DFT results

Hf4S4SeTe3 [P3m1, no. 156], P-for-S substitution (site 2 of 4), 1 out of 12 by r2SCAN (remark: doubtful: it includes the strain energy of another functional's geometry) => substitution energy E_sub 2.5 eV
HfZrC [P3m1], N substituting for C, 1 in 9 by LDA (remark: doubtful: it includes the strain energy of another functional's geometry) => substitution energy E_sub -2.6 eV
YCu4Ga [Cmmm], Zn substituting for Ga, 1 in 6 by r²SCAN+D3(BJ)-ATM => substitution energy E_sub 0.5 eV
Sr3Hf2O7 [Ccce], P substituting for O (site 2 of 3), 1 in 14 by LDA (remark: doubtful: it includes the strain energy of another functional's geometry) => substitution energy E_sub 6.7 eV
Ti2Pt2NiCuAl2 [P-4m2], Ga substituting for Cu, 1 in 4 by optB88-vdW (remark: doubtful: it includes the strain energy of another functional's geometry) => substitution energy E_sub 0.4 eV
Sc2CdSnO6 [R3], Ti substituting for Sc (site 2 of 2), 1 in 8 by mBEEF (remark: doubtful: it includes the strain energy of another functional's geometry) => substitution energy E_sub 2.4 eV
Pd3Al [I4/mcm, no. 140], Pb-for-Al substitution, 1 out of 8 by PET-OMat-S (machine-learned potential) => substitution energy E_sub 1.9 eV
ε-InSe, Mo-for-In substitution (site 2 of 2), 1 out of 16 by LDA (remark: doubtful: it includes the strain energy of another functional's geometry) => substitution energy E_sub 3.3 eV
MgZnSi2P4 [I-4, no. 82], Au-for-Mg substitution, 1 out of 5 by PET-OMat-S+D3(BJ) (machine-learned potential) => substitution energy E_sub 1.4 eV
fcc Ru, substitutional Ni, 1 out of 27 by PBEsol => substitution energy E_sub 0.1 eV
RbKAuBi [Ama2, no. 40], Sn-for-Bi substitution, 1 out of 8 by PET-OMat-S (machine-learned potential) => substitution energy E_sub 0.5 eV
NiCr2TiO6 [R3, no. 146], Zr-for-Ti substitution, 1 out of 4 by PBEsol => substitution energy E_sub -0.2 eV
Ca2CuGe2 [C2/m, no. 12], Hf-for-Ca substitution (11-fold site), 1 out of 12 by r2SCAN => substitution energy E_sub 0.6 eV
Cu3Sn [P63/mmc], Fe substituting for Sn, 1 in 6 by PBEsol => substitution energy E_sub 1.1 eV
Cu2ZnSiSe4 [Pmn21], Mn substituting for Si, 1 in 4 by r²SCAN+rVV10 (remark: doubtful: it includes the strain energy of another functional's geometry) => substitution energy E_sub -0.1 eV
CaGeO3 perovskite [Pnma], Sn substituting for Ge, 1 in 8 by LDA (remark: doubtful: it includes the strain energy of another functional's geometry) => substitution energy E_sub 0.5 eV